Formula & System & Functional & Remark & Result \\
\hline
disordered RuO₂ adlayer on Ru(0001) with surface OH coverage of 3.8 per nm² (model of native RuOx on Ru) & reaction [C4H9S]* + MoCl5 → Cl* + [C4H9S]MoCl4 at a full inhibitor layer of butanethiol (bound by BuSH + OH* → C4H9S* + H2O; 3.8 per nm²), less one molecule per cell,, 1.57 nm² cell, gas at 10 Pa & transition-state theory on rev-vdW-DF2//r²SCAN+rVV10 & not checked against measurements; from a constrained structure, not a true saddle; its electronic state is in doubt; one patch of a glass that a learned potential made; the adsorbed precursor is ionized, so this holds only at about one per cell; the reference layer relaxed to a lower form; with estimated vibrations & log10 of the net rate per site in s⁻¹, ignoring competing reactions (250 °C) 3.0; log10 of the net rate per site in s⁻¹, ignoring competing reactions (400 °C) 2.9; log10 of the net rate per site in s⁻¹, ignoring competing reactions (550 °C) 2.1 \\
m-ZrO₂(1̄11) hydroxylated with 4.5 bridging OH nm⁻² & reaction MoCl5 → MoCl4* + Cl* at a full inhibitor layer of butanal (bound by butanal + H* → C4H9O*; 3.0 per nm²), less one molecule per cell,, 1.33 nm² cell, gas at 10 Pa & transition-state theory on rev-vdW-DF2//r²SCAN+rVV10 & not checked against measurements; an unconfirmed saddle; in the adsorbed product the ligand only bridges to the surface; other bonds change too; the true top may be higher; with estimated vibrations & log10 of the net rate per site in s⁻¹, ignoring competing reactions (250 °C) 4.1; log10 of the net rate per site in s⁻¹, ignoring competing reactions (400 °C) 4.1; log10 of the net rate per site in s⁻¹, ignoring competing reactions (550 °C) 2.9 \\
clean Ru(0001) & reaction NiCp2 → Ni(C5H5)* + C5H5* (NiCp2 = bis(cyclopentadienyl)nickel) at a full inhibitor layer of aniline (bound by aniline → C6H6N* + ½ H2; 1.9 per nm²), less one molecule per cell,, 1.57 nm² cell, gas at 10 Pa & transition-state theory on r²SCAN+rVV10 & not checked against measurements; a higher saddle may lie on the way; from a constrained structure, not a true saddle; with estimated vibrations & log10 of the net rate per site in s⁻¹, ignoring competing reactions (150 °C) 4.3; log10 of the net rate per site in s⁻¹, ignoring competing reactions (250 °C) 4.2; log10 of the net rate per site in s⁻¹, ignoring competing reactions (350 °C) 4.2 \\
amorphous HfO₂ surface with an OH density of 6.7 nm⁻² and chemisorbed O-Ru(C₆H₆)(chd·H)* formed when Ru(C₆H₆)(chd) reacts at O-H* with H transferred to the chd ligand & reaction Ru(C6H6)(chd·H)* + H2 → RuH(C6H6)(chd·H)* + H* (with that H on an atom that held the fragment), 1.19 nm² cell, gas at 10 Pa & transition-state theory on rev-vdW-DF2//r²SCAN+rVV10 & not checked against measurements; a barrierless path may exist; a lower path may exist; one patch of a glass that a learned potential made; the product can fall back, so it assumes a further step that takes 1 s; with estimated vibrations & log10 of the net rate per site in s⁻¹, ignoring competing reactions (150 °C) -17.4; log10 of the net rate per site in s⁻¹, ignoring competing reactions (250 °C) -16.0; log10 of the net rate per site in s⁻¹, ignoring competing reactions (350 °C) -15.2; log10 of the net rate per site in s⁻¹, ignoring competing reactions (450 °C) -14.6 \\